- Ag1 O6 Os1 U1 (No. 4): r²SCAN net magnetic moment 0.0 μB/atom
- Ga4 Mn6 Pt9 (No. 123): r²SCAN volume 15 Å³/atom
- K2 Mn1 O7 V2 (No. 166): r2SCAN+U density 2.74 g/cm³, energy above competing phases 32 meV/atom
- Bi1 Na1 Pb1 Te3 (No. 8): r2SCAN with spin-orbit coupling valley splitting of the valence edge in r2SCAN 0.000 meV
- Na2 O3 Ti1 (No. 98): r²SCAN density 2.79 g/cm³, cohesive energy 4.96 eV/atom; vs measured: Na2 O3 Ti1 (phase not stated): density = 3.19 g/cm³
- Cu1 Fe1 La2 O6 (No. 148): r2SCAN+U largest atomic moment 3.76 μB, magnetisation 0.30 T, lead of parallel spins over the best other order 112 meV per magnetic atom
- MnF2 (Fd-3m): r2SCAN+U density 1.60 g/cm³, energy above competing phases 234 meV/atom; vs measured: MnF2 (P42/mnm): density = 3.98 g/cm³ (single crystal)
- Cu7 O8 (No. 2): r2SCAN+rVV10 formation energy -0.7 eV/atom
- Ge2 Li1 Rb1 S5 (No. 17): DD-r2SCANH with spin-orbit coupling excess of the least direct gap over the band gap by DD-r2SCANH 0.05 eV
- V2O5 (Fdd2): r2SCAN+rVV10 net magnetic moment 0.0 μB/atom
- Ca2 O6 V1 W1 (No. 14): r²SCAN volume 12 Å³/atom
- As4 Fe3 Pd1 (No. 11): r²SCAN net magnetic moment 0.0 μB/atom
- B7 Fe2 (No. 12): r²SCAN lowest plasma frequency of any direction 1.12 eV, highest plasma frequency of any direction 2.49 eV, root-mean-square Fermi velocity 2.80 10⁵ m/s, resistivity times mean free path 37.8 10⁻¹⁶ Ω m², resistivity times mean free path, along the best axis 25.2 10⁻¹⁶ Ω m², resistivity times mean free path, along the worst axis 109.3 10⁻¹⁶ Ω m²
- Mn1 S4 Y2 (No. 36): PBE density 3.99 g/cm³, energy above competing phases 69 meV/atom, cohesive energy 5.14 eV/atom; vs measured: density = 3.94 g/cm³ (MnY2S4 type)
- Ca6 La2 O9 (No. 162): r²SCAN formation energy -3.3 eV/atom
- C42Bi2O3 (P3): r2SCAN+rVV10 formation energy -0.1 eV/atom
- F19 Li4 Mo5 (No. 15): r2SCAN+U volume 12 Å³/atom
- In2Po2Te (Imm2): r2SCAN+rVV10 formation energy -0.3 eV/atom
- C4 Si3 Zr1 (No. 156): PBE calculated band gap 0.9 eV
- Ag1 Bi1 Se2 (No. 186): r2SCAN+rVV10 energy above competing phases 12 meV/atom
- F6 Mg1 Sn1 (No. 148): a learned potential, at 300 K with vibrations, on a structure that the potential relaxed and DFT didn't volume at 300 K with vibrations by a learned potential 13.75 Å³ per atom
- EuTiN2 (R-3m): r²SCAN net magnetic moment 0.0 μB/atom
- BaGa2SnSe6 (P1): PBEsol density 5.30 g/cm³; vs measured: BaGa2SnSe6 (trigonal, R3): density = 5.253 g/cm³ (153 K, calculated from X-ray cell)
- As1 F3 (No. 160): rev-vdW-DF2 volume 17 Å³/atom